First-principles data

Compound & Case & Method & Remark & Result \\
\hline
F_O in amorphous In-Ga-Zn-O (In:Ga:Zn = 1:3:2) & where the host O had bonds of 1.89 Å to Ga and 1.99, 1.99 and 2.00 Å to Zn, Fermi level at the bottom of the conduction band, with respect to 1/2 F$_{2}$ and 1/2 O$_{2}$ & HISS & a learned potential made the glass; not checked against measurements; one site in one model & defect formation energy E^f[X^q] for q = +1 -0.34 eV \\
V_In close to the interface of Al$_{2}$O$_{3}$ and In-terminated InP(001) & 0.2 Å into the InP from interface 1, the upper cation-terminated (001) face of InP against Al2O3, at a site bonded to 3 O + 2 P, Fermi level at the VBM of InP, against tetragonal In & r2SCAN & one site in one model; includes a wider rearrangement of the stack; not converged with the cell's size; not checked against measurements & E^f (q = -1) 5.54 eV \\
SiH$_{3}$SiH$_{2}$SiH$_{2}$ adsorbed on the C$_{6}$H$_{6}$-precovered, Si-terminated C54-TiSi$_{2}$(111) surface (1.7 C$_{6}$H$_{6}$/nm²) & simulation cell of 1.82 nm² in the surface plane & optB88-vdW//rev-vdW-DF2 & the same calculation in rev-vdW-DF2 missed its lab check on clean surfaces; an adsorbed state may be short-lived & formation energy referenced to gas-phase SiH$_{4}$ and H$_{2}$ -0.85 eV \\
interstitial O$_{2}$ in a-InGaZnO with In:Ga:Zn = 2:1:3 & at a site beside a void where it rests at charge 0 as a triplet O2 molecule, with O bonded to Zn at 2.36 Å, Zn at 2.43 Å, and O bonded to Zn at 2.20 Å, Fermi level at the conduction band minimum, against O2 gas & r2SCAN & a learned potential made the glass; not checked against measurements, and a related check on crystals missed; without dispersion; one site in one model; includes a lasting rearrangement of the glass & defect formation energy E^f[X^q] for q = -2 0.34 eV \\
Sc(MeCp) adsorbed on Sc/Si-terminated ScSi(010) (axes c < a < b) & - & r²SCAN+rVV10//rev-vdW-DF2 & the same calculation in rev-vdW-DF2 missed its lab check & formation energy, ΔE$_{form}$, using solid Sc, CH$_{4}$ gas and H$_{2}$ gas as references 5.61 eV \\
atomic H adsorbed on Al/Rh-terminated RhAl(110) precovered with 15.8 Al per nm² & simulation cell of 1.01 nm² in the surface plane & rev-vdW-DF2 & this method missed its lab check on clean surfaces; the surface itself rearranges & ΔE$_{f}$ (vs. H$_{2}$(g)) -0.12 eV; coverage-induced change in adsorption energy from the clean surface (positive if weaker) 0.37 eV \\
SiH$_{2}$Cl adsorbed on Co/Si-terminated CoSi(100) precovered with 1.9 (EtCp) per nm² & simulation cell of 1.56 nm² in the surface plane & rev-vdW-DF2 & this method missed its lab check on clean surfaces & ΔE$_{f}$ (vs. SiH$_{4}$(g), HCl(g), H$_{2}$(g)) -2.16 eV \\
Mo(NH$_{2}$)(CO)$_{4}$ on Mo/N-terminated β-Mo$_{2}$N(001) & - & r²SCAN+rVV10//rev-vdW-DF2 & the same calculation in rev-vdW-DF2 missed its lab check; a ligand is bound by another atom than usual & formation energy relative to Mo(s), CH$_{4}$(g), H$_{2}$O(g), NH$_{3}$(g) and H$_{2}$(g) 3.93 eV \\
Ga on Si's site near the interface of Si3N4 on the polar faces of Al0.25Ga0.75N & 5.6 Å into the amorphous Si3N4 from interface 1, the metal face, (0001), of Al0.25Ga0.75N against Si3N4, at a site bonded to 4 N, Fermi level at the VBM of Al0.25Ga0.75N, against α-Ga and Si & HSE06 & one site in one model; includes a wider rearrangement of the stack; a hybrid's energy for a metal is a doubtful reference; not checked against measurements & E^f (q = +1) 0.40 eV \\
near-interface O interstitial at Al$_{2}$O$_{3}$ on GaN(0001) & 5.1 Å into the amorphous Al2O3 from interface 2, the N face, (000-1), of GaN against Al2O3, bonded to 2 Al + 1 O at charge 0, bonded to 3 Al at charge -2, Fermi level at the VBM of GaN, against O2 molecules & HISS & one site in one model; the defect moves or rebonds away from this site; its depth differs with its charge; not checked against measurements & E^f (q = -1) 2.36 eV \\
hydrogen at an interstitial site near the junction of monoclinic-phase HfO$_{2}$(001) and amorphous SiO$_{2}$ & 0.2 Å into the amorphous SiO2 from interface 2, bonded to 1 O at charge +2, bonded to 1 Hf + 1 Si at charge -1, Fermi level at the VBM of monoclinic HfO2, against H2 molecules & HISS & one site in one model; includes a wider rearrangement of the stack; its rebonding leaves an atom further out short of a bond; the H stays a proton, with its electrons on the stack's own atoms; not checked against measurements & E^f (q = 0) 1.80 eV \\
COOH adsorbed on Ru(0001) precovered with 1.3 dmbd per nm² & 1.59 nm² cell, dmbd: 2,3-dimethylbutadiene & RPBE//rev-vdW-DF2 & the same calculation in rev-vdW-DF2 missed its lab check on clean surfaces & ΔE$_{f}$ (vs. H$_{2}$O(g), CH$_{4}$(g), H$_{2}$(g)) 1.85 eV \\
interstitial hydrogen near the interface between SiO$_{2}$ and Si(001) & 0.5 Å from interface 1 into the Si, 2×Si bonds at Q = +1, 1×Si bonds at Q = -1, E$_{F}$ at Si valence-band top, chemical potential from the isolated H$_{2}$ molecule & HSE06 & one site in one model; its depth differs with its charge; not checked against measurements & E^f (q = +1) 0.58 eV; E^f (q = -1) 2.21 eV \\
Al(hfac)(CH3) adsorbed on Rh(100) & hfac: hexafluoroacetylacetonate & optB88-vdW//rev-vdW-DF2 & the same calculation in rev-vdW-DF2 missed its lab check & formation energy relative to Al(s), CH$_{4}$(g), H$_{2}$O(g), HF(g) and H$_{2}$(g) 5.02 eV \\
Ga_As defect close to the pseudomorphic In$_{0.5}$Ga$_{0.5}$As-on-InP(001) interface & 6.7 Å into the In0.5Ga0.5As from interface 1, at a site bonded to 2 Ga + 2 In, Fermi level at the VBM of In0.5Ga0.5As, against α-Ga and grey As & r2SCAN & one site in one model; not checked against measurements & E^f (q = 0) 2.08 eV; E^f (q = -1) 2.31 eV; E^f (q = -2) 2.88 eV \\
H adatom on Al/Ir-terminated IrAl(110) pre-dosed with Al(CH$_{3}$) at 5.9 nm⁻² & simulation cell of 1.02 nm² in the surface plane & RPBE//rev-vdW-DF2 & the same calculation in rev-vdW-DF2 missed its lab check on clean surfaces & ΔE$_{f}$ (vs. H$_{2}$(g)) -0.08 eV; coverage-induced change in adsorption energy from the clean surface (positive if weaker) 0.44 eV \\
Ga-on-As substitution close to the HfO$_{2}$/GaAs(110) heterointerface & 7.3 Å into the GaAs from interface 1, the upper (110) face of GaAs against HfO2, at a site bonded to 4 Ga, Fermi level at the VBM of GaAs, against α-Ga and grey As & HSE06 & one site in one model; a hybrid's energy for a metal is a doubtful reference; not checked against measurements & E^f (q = +2) 3.05 eV; E^f (q = +1) 2.68 eV; E^f (q = 0) 2.68 eV; E^f (q = -1) 3.05 eV; E^f (q = -2) 3.73 eV \\
GeO$_{2}$/Ge(001) interface with a nearby oxygen vacancy & 4.8 Å into a-GeO$_{2}$ from interface 1, 2 Ge neighbors, E$_{F}$ = E$_{VBM}$(Ge), O$_{2}$ molecule reference & r2SCAN & one site in one model; not checked against measurements & E^f (q = +1) 4.23 eV; E^f (q = 0) 3.60 eV; E^f (q = -1) 4.54 eV \\
interstitial O near the interface of Al2O3 on Si(001) & 0.6 Å into the Si from interface 2, the lower (001) face of Si against Al2O3, bonded to 2 Si at charge 0, bonded to 2 Al at charge -2, Fermi level at the VBM of Si, against O2 molecules & r2SCAN & one site in one model; not converged with the cell's size; not checked against measurements & E^f (q = 0) -3.72 eV \\
interstitial oxygen in amorphous indium gallium zinc oxide (In:Ga:Zn = 4:1:1) & site hosting a peroxo group at defect charge 0, one O neighboring Zn at 2.01 Å and In at 2.21 and 2.65 Å, its partner In at 2.20 and 2.26 Å, Fermi level at the bottom of the conduction band, with respect to 1/2 O$_{2}$ & r2SCAN & a learned potential made the glass; not checked against measurements, and a related check on crystals missed; a single hole may be bound too weakly; one site in one model; includes a lasting rearrangement of the glass & defect formation energy E^f[X^q] for q = -1 0.17 eV \\
Sn on Zn's site near the interface of amorphous Al2O3 on amorphous InGaZn4O7 & 2.7 Å into the amorphous InGaZn4O7 from interface 2, at a site bonded to 4 O, Fermi level at the VBM of amorphous InGaZn4O7, against grey Sn and hcp Zn & r2SCAN & one site in one model; not converged with the cell's size; not checked against measurements & E^f (q = 0) 1.21 eV \\
near-interface Al vacancy in Al$_{2}$O$_{3}$/Al$_{0.25}$Ga$_{0.75}$N(0001) & 4.1 Å into the Al0.25Ga0.75N from interface 2, the N face, (000-1), of Al0.25Ga0.75N against Al2O3, at a site bonded to 4 N, Fermi level at the VBM of Al0.25Ga0.75N, against fcc Al & HSE06 & one site in one model; the defect moves or rebonds away from this site; not converged with the cell's size; a hybrid's energy for a metal is a doubtful reference; not checked against measurements & E^f (q = +4) 6.39 eV \\
interstitial oxygen near the interface between HfSiO$_{4}$ and Si(001) & 0.7 Å into the Si from interface 2, the lower (001) face of Si against HfSiO4, bonded to 2 Si at charge 0, Fermi level at the VBM of Si, against O2 molecules & r2SCAN & one site in one model; not checked against measurements & E^f (q = 0) -3.75 eV \\
adsorbed CH$_{2}$CCHN on θ-CuAl$_{2}$(101) with mixed Al/Cu termination & - & optB88-vdW//rev-vdW-DF2 & the same calculation in rev-vdW-DF2 missed its lab check; the surface itself rearranges & ΔE$_{f}$ (vs. CH$_{4}$(g), NH$_{3}$(g), H$_{2}$(g)) 3.51 eV \\
CH$_{2}$OH on Mo(321) with 6.3 preadsorbed Br atoms per nm² & simulation cell of 1.11 nm² in the surface plane & rev-vdW-DF2 & this method missed its lab check on clean surfaces; the layer rearranges into a higher form than its reference, and a lower one may exist & ΔE$_{f}$ (vs. CH$_{4}$(g), H$_{2}$O(g), H$_{2}$(g)) 1.14 eV; coverage-induced change in adsorption energy from the clean surface (positive if weaker) 0.84 eV \\
C on Si's site near the interface of pseudomorphic Si0.75Ge0.25 on Si(001) & 2.1 Å into the Si0.75Ge0.25 from interface 1, at a site bonded to 4 Si, Fermi level at the VBM of Si0.75Ge0.25, against graphite and Si & r2SCAN & one site in one model; not checked against measurements & E^f (q = 0) 1.47 eV \\
SiHI$_{2}$ adsorbed on the mixed nickel/silicon-terminated (111) face of NiSi already covered with 6.9 chlorine atoms per square nanometer & simulation cell of 1.16 nm² in the surface plane & optB88-vdW//rev-vdW-DF2 & the same calculation in rev-vdW-DF2 missed its lab check on clean surfaces & ΔE$_{f}$ (vs. HI(g), SiH$_{4}$(g), H$_{2}$(g)) -1.56 eV \\
AlH(dmap) adsorbed on Al-terminated NiAl(100) & dmap: 1-dimethylamino-2-propoxide & optB88-vdW//rev-vdW-DF2 & the same calculation in rev-vdW-DF2 missed its lab check & formation energy relative to Al(s), CH$_{4}$(g), H$_{2}$O(g), NH$_{3}$(g) and H$_{2}$(g) 0.86 eV \\
V_Ga near the interface of SiO$_{2}$ on the polar faces of Al$_{0.25}$Ga$_{0.75}$N & 1.2 Å into the Al0.25Ga0.75N from interface 2, the N face, (000-1), of Al0.25Ga0.75N against SiO2, at a site bonded to 4 N, Fermi level at the VBM of Al0.25Ga0.75N, against α-Ga & HSE06 & one site in one model; includes a wider rearrangement of the stack; not converged with the cell's size; a hybrid's energy for a metal is a doubtful reference; not checked against measurements & E^f (q = +2) 2.10 eV; E^f (q = +1) 3.97 eV; E^f (q = 0) 5.99 eV \\
SiH$_{2}$Cl adsorbed on Si-terminated Mo$_{3}$Si(110) precovered with 7.4 Br per nm² & simulation cell of 1.35 nm² in the surface plane & RPBE//rev-vdW-DF2 & the same calculation in rev-vdW-DF2 missed its lab check on clean surfaces & ΔE$_{f}$ (vs. SiH$_{4}$(g), HCl(g), H$_{2}$(g)) 0.71 eV; coverage-induced change in adsorption energy from the clean surface (positive if weaker) 2.06 eV \\
CCCH$_{2}$CH$_{2}$CCCHCH ring adsorbed on Ir(100) & - & RPBE//rev-vdW-DF2 & the same calculation in rev-vdW-DF2 missed its lab check & formation energy referenced to gas-phase CH$_{4}$ and H$_{2}$ 9.72 eV \\
interstitial hydrogen near the interface between HfO$_{2}$ and Ge(001) & 0.2 Å into the amorphous HfO2 from interface 1, the upper (001) face of Ge against HfO2, bonded to 1 O at charge +1, bonded to 1 O at charge -1, Fermi level at the VBM of Ge, against H2 molecules & r2SCAN & one site in one model; includes a wider rearrangement of the stack; not converged with the cell's size; not checked against measurements & E^f (q = +1) -0.96 eV \\